Calculated properties

When Ga2SeS in P2/m (-0.5% uniaxial strain along [010]) is calculated with DFT-PBEsol, the longest Ga–neighbour distance in the first coordination sphere is 2.523 Å and the mean ε_trans is 0.202 %.
We ran DFT-PBEsol on PdNi6Co3Sn2 in P-3m1 and found that its cell volume per atom is 12 Å^3/atom.
In the lab, unstrained Fe0.5Ni0.5 (alloy, Fm-3m) shows an ordered moment of 2.54 μB (single crystal, for Fe, 300 K, disordered, neutron scattering). When L10 NiFe (+3% axial strain in the [100] direction) is calculated with DFT (LDA) (remark: not the ground state), the N(E) within ~0.4 eV of EF is 1.331 states/eV per atom and the max. atomic spin moment ms is 2.309 μB.
When Cs3SO4F in I4/mcm is calculated with DFT (r2SCAN), the enthalpy of formation is -2.3 eV atom⁻¹.
We ran hybrid DFT (HSE06) on La2NiTiO6 in R-3 (remark: not the ground state) and found that its calculated E_gap is 4.2 eV.
When Fe5Si in P-3m1 (ε_biax = +0.5% in the (0001) plane) is calculated with v2-sregTM, the N(E) within ~0.2 eV of EF is 0.725 states/eV per atom, the spin polarisation near the Fermi level is -21.78 % and the max. atomic spin moment ms is 2.335 μB.
We ran SCAN on BaAlInPo4 in P4222 and found that its hole effective mass (harmonic mean over directions) is 0.203 m₀.
We ran DFT-PBEsol on Sn4Ge4SeSTe6 in Pm (ε_biax = +2% in the (001) plane) and found that its E_strain is 0.510 meV/atom and its average in-plane stress (tensile positive) is 0.655 GPa.
When Ta5VPt2 in P-4m2 is calculated with PBEsol+DMFT, the calculated E_gap is 0.0 eV.
We ran DFT (r2SCAN) on Y3C2 in R-3m and found that its N(E) within ~0.2 eV of EF is 0.264 states/eV per atom.
When Sc3Ni2Ag in P4/mmm (at the lattice parameters of Sc3Pd2Ag) is calculated with mBEEF, the N(E) within ~0.2 eV of EF is 0.746 states/eV per atom.
When TaMn4Al3 in P4/mmm is calculated with AM05, the net magnetization is 0.8 Bohr magnetons per atom.
When Hf4Fe3Pt in Pmmm is calculated with WC, the net magnetization is 0.2 Bohr magnetons per atom.
When ZnAl4As4S in R3m is calculated with PET-OMAD-S (machine-learned potential), the bulk modulus K is 68 GPa.
We ran hybrid DFT (HSE06) on Li2CdSiSe2Te2 in Fmm2 and found that its calculated lowest direct bandgap is 1.829 eV and its hole effective mass (harmonic mean over directions) is 0.673 m₀.
We ran SOGGA on TaRuCoCu in Pmmm and found that its calculated E_gap is 0.0 eV.